{"formula": "Ba6InMg23", "sg": "Fm-3m", "xc": "r²SCAN", "logarithmic volume derivative of the magnetic moment": 1.03, "modulus of hydrostatic compression [GPa]": 26.5}